Calculated properties

SnGaPt2 [Fdd2]
functional: MACE-MPA-0 (machine-learned potential)
bulk modulus B0: 108 GPa

Au3Nb4 [P6/mmm]
functional: PET-MAD-S 1.6 (machine-learned potential)
bulk modulus B0: 192 GPa

ScYCs2S4 [P-3m1]
functional: r2SCAN
bulk modulus B0: 48 GPa

1T-TiSe2 [P-3m1], 0.5 GPa
functional: HSE06+D3(BJ)
bulk modulus B0: 50 GPa

Sr2PbO4-type SnCd2O4
functional: PBEsol
bulk modulus B0: 150 GPa

InPd2Ti [P4/mmm]
functional: PBEsol
bulk modulus B0: 147 GPa

YS2 [C2/m], at the lattice parameters of LuS2
functional: PBEsol
bulk modulus B0: 95 GPa

NiCo3W2Si6 [R3m]
functional: MACE-MPA-0 (machine-learned potential)
bulk modulus B0: 183 GPa

rock salt NbC [Fm-3m]
functional: LDA
bulk modulus B0: 333 GPa
experiment: bulk modulus = 296 GPa

Mn2EuLaO6 [P4/mmm]
functional: PET-OMat-S (machine-learned potential)
bulk modulus B0: 159 GPa

PdPtRu6 [Fm-3m]
functional: PET-OMat-S (machine-learned potential)
bulk modulus B0: 274 GPa

LaPdPtGe2 [I-4m2]
functional: MACE-MPA-0 (machine-learned potential)
bulk modulus B0: 98 GPa

PtTa3S4Te4 [R3m]
functional: MACE-MPA-0 (machine-learned potential)
bulk modulus B0: 49 GPa

Li6AsBi [P-6m2]
functional: LDA
bulk modulus B0: 33 GPa

CaPdSn [P21/c]
functional: r2SCAN
remark: doubtful: this method may have relaxed the cell to another structure than the given one
bulk modulus B0: 51 GPa

Li2PtIn [F-43m]
functional: vdW-DF-cx
bulk modulus B0: 79 GPa

Ru2TaMg [P4/mmm]
functional: SevenNet-0 (machine-learned potential)
bulk modulus B0: 112 GPa

Ru7Ag [Fm-3m]
functional: MACE-MPA-0 (machine-learned potential)
bulk modulus B0: 278 GPa

Cu2Au3Sb [Cmmm]
functional: PBEsol
bulk modulus B0: 136 GPa

MnNb8 [I4/mmm]
functional: PBEsol
bulk modulus B0: 191 GPa

AgCu3Ge2S4Se2 [P1]
functional: PET-OMat-S (machine-learned potential)
bulk modulus B0: 63 GPa

Sr4SSe3 [P4/mmm]
functional: SevenNet-0 (machine-learned potential)
bulk modulus B0: 43 GPa

WNiSb2 [P6_3/mmc]
functional: HSE06
bulk modulus B0: 148 GPa

CrCuIn2S4 [Amm2]
functional: MACE-MPA-0 (machine-learned potential)
bulk modulus B0: 50 GPa